First-principles data

DFT-LDA run on CdZrF6 (space group No. 67) finished: hole effective mass m_h* harmonically averaged over directions = 2.367 m_e